First-principles data

- CdI2-type PdTe2(0001) on a cubic BaTe(100) substrate: r2SCAN+rVV10 (remark: this method failed a lab check: work of separation) interfacial work of separation 0.478 J/m^2